Computed values

Compound  Case  Functional  Remark  Trap energy E_T − E_V for the 0/-1 transition, with respect to the a-Si3N4 valence band [eV]
interstitial O near the interface of SiO2 on Si3N4  1.9 Å into the amorphous SiO2 from interface 1, bonded to 2 Si at charge +2, bonded to 2 Si at charge -2  TASK  one site in one model; a metastable level in HSE06; includes a wider rearrangement of the stack; the defect moves or rebonds away from this site; the same calculation in HSE06 missed its lab check  2.71